Calculated properties

Calculations on V_{N} in Mg₂InSbN₄ (Pmn2₁, #31) (Wyckoff 4b, (x, y, z) = (0.24, 0.83, 0.12)) with r2SCAN with HSE06 band edges (remark: further charges may be stable) yield a (+1/0) defect level above the top of the valence band of 2.21 eV and a (+1/0) defect level below the bottom of the conduction band of 0.03 eV.
Calculations on the (11-20) surface of CuPt-ordered In2AsP (R3m) (ending in In2AsP over In2AsP) with r2SCAN+rVV10 yield an outward displacement of the outermost P atoms relative to the slab centre of 0.13 Å and an outward displacement of the outermost As atoms relative to the slab centre of 0.36 Å.
Calculations on the (100) surface plane of bismuth niobate (BiNbO₄) (C2/c, #15) (terminated by half a layer of Bi, with O beneath, from the bulk band edges) with DFT-r2SCAN yield an EA of 2.15 eV.
Calculations on the (001) surface of BaCuP2O7 (P-1) (ending in BaO over PO2) with DFT-r2SCAN yield an energy of occupied surface states above the valence band maximum of 0.33 eV and a directionally averaged tensile surface stress of -0.2 N/m.
With DFT-r2SCAN, we obtain for the (102) surface plane of barium uranate (BaUO₄) (Pbcm, #57) (O-terminated, with O and 2 O beneath, from the bulk band edges) an ionization energy of 6.23 eV.
With r2SCAN with HSE06 band edges, we obtain for C_{O} in silver metagermanate (Ag₂GeO₃) (P2₁2₁2₁, #19) (at (0.19, 0.64, 0.71), Wyckoff 4a) a no. of unpaired electrons for defect charge +2 of 0.00, a no. of unpaired electrons for defect charge +1 of 1 and a no. of unpaired electrons for defect charge 0 of 2.
With r2SCAN+rVV10, we obtain for the HgSnSe(110) surface (Cmme, #67) (terminated by half a layer of SnSe, with Hg beneath) a surface energy γ of 0.44 J/m2.
With r2SCAN with HSE06 band edges, we obtain for interstitial Y in Y2ZnS4 (Pnma) (in the growth that favours it most) (remark: further charges may be stable) a formation energy for E_F in the middle of the band gap of 0.54 eV.
Calculations on Pt_{Ba} in BaSm₂PtO₅ (P4/mbm, #127) with r2SCAN with HSE06 band edges yield a no. of unpaired electrons for defect charge +1 of 1, a no. of unpaired electrons for defect charge -1 of 1 and a no. of unpaired electrons for defect charge -2 of 0.00.
With r2SCAN with HSE06 band edges, we obtain for Hᵢ in rubidium tetracyanoplatinate (Rb₂Pt(CN)₄) (Imma, #74) a (+1/0) defect level above the top of the valence band of 2.14 eV, a (+1/0) defect level below the bottom of the conduction band of 1.35 eV, a (0/-1) defect level above the top of the valence band of 2.97 eV and a (0/-1) defect level below the bottom of the conduction band of 0.51 eV.
Calculations on the K₂SrIn₇(100) surface (Cmcm, #63) (K₂SrIn₇-terminated, with K₂SrIn₇ beneath) with DFT-r2SCAN yield a directionally averaged tensile surface stress of 0.9 N/m.
Calculations on V_{O} in Cd₂OSe (I-42d, #122) with DD-RSH-CAM (remark: further charges may be stable) yield a (+2/+1) defect level above the top of the valence band of 1.10 eV, a (+2/+1) defect level below the bottom of the conduction band of 0.03 eV, a (+1/0) defect level above the top of the valence band of 1.14 eV and a (+1/0) defect level below the bottom of the conduction band of 0.00 eV.